First-principles data

Within r²SCAN, CaSiTeO6 [P6322] is found to have a density of 4.52 g/cm³, an energy above competing phases of 16 meV/atom and a cohesive energy of 5.20 eV/atom.
orthorhombic FeO$_{4}$N [Pna2$_{1}$, No. 33] was studied in r2SCAN+U+rVV10, where its shear modulus equals 7 GPa and its Young's modulus equals 20 GPa.
Within r²SCAN, rhombohedral Sn$_{7}$Mg$_{2}$Te$_{10}$ [R-3m, No. 166] is found to have a volume of 33 Å³ per atom.
Within r2SCAN+rVV10, orthorhombic Ta$_{4}$GaKTe$_{4}$ [Immm, No. 71] is found to have a magnetic moment of 0.0 μB per atom.